DFT results

When an O atom (bonded to C, and to Hf of the surface) of intact adsorbed acetic acid on fluorinated m-HfO$_{2}$(001) with 7.6 bridging F/nm² (coverage = 0.95/nm2) is calculated with PBEsol ΔSCF on r2SCAN+rVV10 geometries (remark: not checked against measurements; one of several forms of this termination; the surface is metastable, as it has a lower form), the core-level O 1s binding-energy shift (relative to O bonded to C in gaseous AcOH) is 0.15 eV. When an O atom (bonded to 3 Al of the surface) of reacted H2O2 (split into H2O (on Al) and O (on Al)) on bare Al(111) slab (coverage = 0.91/nm2) is calculated with r2SCAN ΔSCF on r2SCAN+rVV10 geometries (remark: not checked against measurements; other products may be lower), the core-level O 1s binding-energy shift (relative to O bonded to H and O in gaseous H2O2, after adding the adsorbate-free surface's work function) is -5.77 eV, the initial-state part of the O 1s shift (relative to O bonded to H and O in gaseous H2O2, after adding the adsorbate-free surface's work function) is -1.31 eV and the final-state (screening) part of the O 1s shift (relative to O bonded to H and O in gaseous H2O2, after adding the adsorbate-free surface's work function) is -4.46 eV. When an O atom (bonded to 2 Si at 1.61 to 1.63 Å with an angle of 149°; 3.4 Å from the defect's centre; 1.4 Å into the amorphous SiO2 from the interface) at an O vacancy (charge 0; 4.6 Å into the amorphous SiO2 from the interface) in a stack of monoclinic HfO2(001) on amorphous SiO2 is calculated with HSE06 ΔSCF (remark: atoms' shifts narrowly missed their lab check; one small model of the interface; includes this model's interface dipole), the core-level O 1s binding-energy shift (relative to the mean line inside the monoclinic HfO2 without the defect) is 1.37 eV. When an O atom (bonded to H and C, and to Ru of the surface) of intact adsorbed tBuOH on bare Ru(0001) (coverage 0.99 per nm²) is calculated with r2SCAN ΔSCF on r2SCAN+rVV10 geometries (remark: not checked against measurements), the core-level O 1s binding-energy shift (relative to O bonded to H and C in gaseous tBuOH, after adding the adsorbate-free surface's work function) is -0.48 eV, the initial-state part of the O 1s shift (relative to O bonded to H and C in gaseous tBuOH, after adding the adsorbate-free surface's work function) is 2.59 eV and the final-state (screening) part of the O 1s shift (relative to O bonded to H and C in gaseous tBuOH, after adding the adsorbate-free surface's work function) is -3.07 eV.